When a Ca2O3Sc(001) slab (Immm) (film 4.9 angstroms in thickness) is calculated with HSE03, the calculated band gap is 0.00 eV.